[DFT-LDA] ordered GaTe₀.₇₅S₀.₂₅ in #1, iron at the gallium position (Fe_Ga) (site 4 of 4), 1 in 16 (remark: doubtful: the moment doesn't fit the electron count, so bands are partly filled on this k-mesh): net spin moment of the cell = 4.061 μB, largest spin moment on one atom = 2.941 μB
[PET-MAD-S 1.6 (machine-learned potential)] orthorhombic PdGe, (001) slab, 9.5 Å film: surface energy = 1.2 J/m2
[r2SCAN meta-GGA] Mo1 Nb1 in #10, (100) slab, 6.5 Å film: calculated band gap = 0.0 eV
[r2SCAN meta-GGA] Cu2 Sb2 Sr1 in #67, lead at the antimony position (Pb_Sb) (5-fold site), 1 in 12: substitution energy = 1.1 eV
[DFT (PBE)] Ge3 Si2 Sn1 in #156: energy of formation = 0.1 eV/atom
[PET-OMat-S (machine-learned potential)] ordered In₀.₂₅Ga₀.₂₅Al₀.₅Sb in #6: energy of formation = -0.1 eV/atom
[PBE+D3(BJ)] Cl6 Si1 Zn1 in #148, neutral zinc vacancy defect (Vac_Zn), 32-atom cell: net spin moment of the cell = 1.992 μB, largest spin moment on one atom = 0.118 μB
[DFT (PBEsol)] ordered Sc₀.₂₅Ga₀.₂₅Al₀.₅N in #6, zinc at the gallium position (Zn_Ga), 1 in 4 (remark: doubtful: the cell isn't fully relaxed): net spin moment of the cell = 1 μB, largest spin moment on one atom = 0.154 μB
[DFT (PBE)] β-Si3N4 in P63/m, (0001) surface, 4.4 Å film: electron affinity = 4.6 eV; vs observed: Si3N4 (amorphous): electron affinity = 2 eV
[RPBE] ordered CuIn₀.₅Al₀.₅O₂ in #12, (010) slab, 7.7 Å film (remark: doubtful: it includes the strain energy of another functional's geometry): surface energy = 0.6 J/m2
[r2SCAN meta-GGA] Br4 Cd3 F2 in #139: energy of formation = -1.5 eV/atom
[AM05] ordered Hf₀.₅Ti₀.₅Si₂ in #38, neutral titanium antisite on the silicon site (Ti_Si) (site 3 of 4), 30-atom cell: density of states within about 0.4 eV of the Fermi level = 0.380 states/eV per atom
[HSE06@PBE] CdI2-type MgI₂ in #164, 2D sheet, 1 layer: ionization energy = 7.0 eV
[DFT (PBEsol)] Bi2 Ni1 Pd1 in #164, (112̄0) slab, 8.5 Å film: density of states within about 0.2 eV of the Fermi level = 0.629 states/eV per atom
[DFT-LDA] Al3 Co1 in #166, (112̄0) slab, 4.2 Å film (remark: doubtful: it includes the strain energy of another functional's geometry): surface energy = 1.8 J/m2
[PET-OMat-S (machine-learned potential)] B1 Na3 S1 Se2 in #9: bulk modulus = 14 GPa
[DFT (PBE)] Ca1 Mo1 O6 Sr2 in #225 (remark: doubtful): hole mass (harmonic mean over directions) = 1.616 m_e
[PET-OMat-S (machine-learned potential)] ordered Hf₀.₅Zr₀.₂₅Ti₀.₂₅N in #12 (remark: without LO-TO splitting): top optical phonon = 546 cm-1
[r2SCAN meta-GGA] Ge2 Ni1 Pd1 in #26, (010) slab, 6.0 Å film: surface energy = 1.5 J/m2
[WC] half-Heusler LiMgBi in #216, neutral bismuth vacancy defect (Vac_Bi), 24-atom cell (remark: doubtful): net spin moment of the cell = 0.060 μB, largest spin moment on one atom = 0.008 μB
[DFT (PBEsol)] ZnTe in F-43m, (110) surface, 15.0 Å film: electron affinity = 3.5 eV; vs observed: ZnTe (zincblende, F-43m): electron affinity = 3.53 eV (300 K)
[HSE06@PBE] Ag1 I4 In1 in #10, 2D sheet, 3 layers: calculated smallest direct gap = 1.554 eV
[MACE-MPA-0 (machine-learned potential)] alpha-NaVO₃, (001) slab, 11.1 Å film: surface energy = 0.5 J/m2
[DFT-LDA] Bi2 Pt1 in #139, (100) slab, 5.1 Å film: density of states within about 0.2 eV of the Fermi level = 0.529 states/eV per atom